{"compound": "an extra Cu atom in amorphous HfSiO4", "system": "charge +1, mean over cells", "method": "RPA on r²SCAN's orbitals", "remark": "not checked against measurements; a learned potential made the glass; from 1 of 3 cells", "ΔEm relative to r2SCAN for migration 10 Å from the lowest site [eV]": 0.03}
{"compound": "Si DB with N_2O backbonding near the Si4O5N2/Si(001) interface", "system": "1.9 Å into the amorphous Si4O5N2 from interface 1, total charge 0, reaction: Si-H + H′2 → Si-H′ + HH′", "method": "RPBE", "remark": "one path at one site in one model; not checked against measurements", "energy of the initial state with respect to a lone neutral passivated site and a free H2 molecule [eV]": 0.19, "transition-state energy ETS referenced to the isolated neutral passivated dangling bond and H2(g) [eV]": 2.90, "final-state energy EFS measured from the neutral passivated site and gas-phase H2 at infinite separation [eV]": 0.12}
{"compound": "rutile TiO2 with 2 Y for Ti and 1 O vacancy in 8 formula units", "system": "lowest arrangement found, (110) film clamped to the lattice of IrO2, space group P1, the ideal rutile cell's axes a ≤ b, single domain at 0 K and fixed strain", "method": "LDA", "remark": "the same calculation in r2SCAN+rVV10 missed its lab check; the rutile cell is partly reconstructed; functionals disagree on how polar it is; for one orientation of the dopants; the cell is polar, so this may be a frozen ferroelectric's response; undoped rutile TiO2 comes out much too soft", "ΔD/(ε0 ΔE) normal to the film between E = ±1 MV/cm": 17.1, "electric-field-induced polarisation normal to the film plane at 1 MV/cm [μC cm⁻²]": 1.42, "out-of-plane energy storage density at 1 MV/cm [J/cm³]": 0.71}
{"compound": "cubic W", "space_group": "Im-3m, no. 229", "system": "free-standing 0.61 nm diameter [111] nanowire, periodic cell of 5 atoms, current parallel to the wire, at 300 K", "method": "r2SCAN", "remark": "not checked against measurements; another spin state competes", "ballistic Landauer conductance [G₀]": 6.49, "ballistic conductance per unit cross-sectional area [×10¹⁵ S/m²]": 1.73, "ballistic conductance per area normalized to the bulk value": 2.07, "conductivity ratio σ/σ_bulk assuming equal, constant relaxation times": 1.23}
{"compound": "polar orthorhombic (Pca21) HfO2 with Ti on 6.25% of the cation sites", "system": "(111) film, -1% biaxial strain, Hf30Ti2O64 SQS cell, single domain, axis 1 = long axis, axis 3 ∥ P (fluorite reference)", "method": "LDA", "remark": "not checked against measurements", "C44 [GPa]": 96, "C55 [GPa]": 105, "C66 [GPa]": 148}
{"compound": "CCF3_ads on iridium (111)", "method": "rev-vdW-DF2", "remark": "this method missed its lab check", "formation energy relative to CH4(g), HF(g) and H2(g) [eV]": 2.75}
{"compound": "gaseous PdCp(allyl)", "system": "name: (allyl)(cyclopentadienyl)palladium", "method": "ωB97M-V without VV10//ωB97X-D3(BJ)", "dipole moment μ [D]": 1.45}
{"compound": "H-terminated Si(110) (except at the reaction site)", "system": "reaction BH2* + H* → BH* + H2(g) (elimination from an adsorbed fragment; the group's H leaves with the other site's H, and its B atom bonds to that site) at two bonded surface atoms (Si-BH2 and Si-H), lateral cell size 1.25 nm²", "method": "r²SCAN+rVV10", "equilibrium length of the product's newly created B-Si bond [Å]": 1.97}
{"compound": "the gas-phase reaction Ru(C2H5)Cp(CO)2 + HOSiH2OSiH2OH → Ru(OSiH2OSiH2OH)Cp(CO)2 + C2H6", "system": "second reactant: a molecular model of a pair of neighbouring silanols; surface modeled: silica", "method": "PBE0-D3(BJ)//ωB97X-D3(BJ)", "remark": "not checked against measurements; a proton relay through the neighboring OH wasn't searched, and can be far lower; a lower saddle may exist", "enthalpy change at 298 K from the separated reactants to the singlet activated complex of step 2 of 2 [kJ/mol]": 139.7}
{"compound": "single Pd adatom at an A-type step on Pd(111)", "method": "transition-state theory on RPBE with PBEsol's prefactor", "remark": "the same calculation in r2SCAN+rVV10 missed its lab check on barriers; the slab's magnetism may be an artefact", "intralayer hop rate per path on the terrace, 25 °C [s⁻¹]": 2.9e+10, "intralayer hop rate per path on the terrace, 100 °C [s⁻¹]": 6.7e+10}
{"compound": "HfF4 + SiH2Cl2 → HfHF3 + SiHCl2F (gas-phase ligand exchange)", "method": "r²SCAN-D4//ωB97X-D3(BJ)", "remark": "not checked against measurements", "enthalpy change at 298 K from the separated reactants to the singlet activated complex of step 2 of 2 [kJ/mol]": 61.3}
{"compound": "fcc Cu Σ11 (113)[1-10] symmetric tilt GB with Mo at the boundary", "system": "substitutional (Cu replaced), solute loading 4.72 atoms per nm²", "method": "PBEsol + Landauer transport", "remark": "the same calculation in r2SCAN missed its lab check on pure metals' clean boundaries; what a magnetic solute adds depends strongly on the functional; the functionals differ on the solute's moment; may not be converged; its magnetic state is unsure", "RA_doped − RA_clean [fΩ m²]": 1.07, "Sharvin-corrected specific resistance [fΩ m²]": 1.14, "average probability of electron reflection [%]": 56.4, "Landauer conductance divided by cross-sectional area [×10¹⁵ S/m²]": 0.4960}